LiTlAlF5 (space group Cc), element: Al by r²SCAN → principal component of the electric field gradient at the aluminum nucleus 2.62 10²¹ V/m², field-gradient asymmetry (V_xx − V_yy)/V_zz at the Al nucleus 0.35, C_Q(²⁷Al) 9.30 MHz, max. ν_NQR(²⁷Al) 2.73 MHz